Simulation summary

Crystal  Symmetry  Functional  Superconducting temperature by isotropic Eliashberg theory [K]
orthorhombic Ca2GaSn  Amm2  isotropic Eliashberg theory in PBEsol  0.0
cubic RaAc3  Pm-3m  isotropic Eliashberg theory in PBEsol  5.0
cubic MgRh2Tl  Fm-3m  isotropic Eliashberg theory in PBEsol  0.0
LaPdGe  I41md  isotropic Eliashberg theory in PBEsol  3.0
tetragonal ZrRu2Si2  I4/mmm  isotropic Eliashberg theory in PBEsol  0.3
Ti5ON4  R-3m  isotropic Eliashberg theory in r2SCAN  24.7
hexagonal KYPd2P2  P63/mmc  isotropic Eliashberg theory in PBEsol  4.1
orthorhombic BaCa2Au4  Immm  isotropic Eliashberg theory in PBEsol  0.0
rhombohedral V3Re3OsSi  R-3m  isotropic Eliashberg theory in PBEsol  0.0
BaRh2H7  Cmmm  isotropic Eliashberg theory in r2SCAN  1.2
TiSiS  P4/nmm  isotropic Eliashberg theory in PBEsol  0.0
BaGe  Cmcm  isotropic Eliashberg theory in PBEsol  0.0
tetragonal La2Mg  I4/mmm  isotropic Eliashberg theory in PBEsol  4.3
rhombohedral Sc2ZrC2  R-3m  isotropic Eliashberg theory in PBEsol  0.0
tetragonal Th2Pb  I4/mcm  isotropic Eliashberg theory in PBEsol  0.0
Tl2PbSe3  I4/mmm  isotropic Eliashberg theory in PBEsol  3.9
cubic Zr3Sb  Pm-3n  isotropic Eliashberg theory in PBEsol  11.6
ThSn  Fm-3m  isotropic Eliashberg theory in PBEsol  0.0
SbSeS  R3m  isotropic Eliashberg theory in PBEsol  8.4
cubic ThP (thorium monophosphide)  Fm-3m  isotropic Eliashberg theory in PBEsol  0.0
L21 ScPd2Al  -  isotropic Eliashberg theory in PBEsol  0.8
Li2RhAs  F-43m  isotropic Eliashberg theory in PBEsol  7.7
tetragonal SrIn2Ga2  I4/mmm  isotropic Eliashberg theory in PBEsol  0.0
AuPb  P63/mmc  isotropic Eliashberg theory in PBEsol  0.4
tetragonal Au2TlPb3  P-4m2  isotropic Eliashberg theory in PBEsol  2.3
hexagonal LaNiPt4  P-6m2  isotropic Eliashberg theory in PBEsol  0.2
CaZn5  P6/mmm  isotropic Eliashberg theory in PBEsol  0.3
rhombohedral Zr2ReTc3  R-3m  isotropic Eliashberg theory in r2SCAN  20.7
tetragonal Re2BeSi  P4mm  isotropic Eliashberg theory in PBEsol  0.0
orthorhombic LiSn2Se3  Immm  isotropic Eliashberg theory in r2SCAN  10.5
LiMgPtSi  F-43m  isotropic Eliashberg theory in PBEsol  1.0
rocksalt scandium monoselenide  Fm-3m  isotropic Eliashberg theory in PBEsol  7.6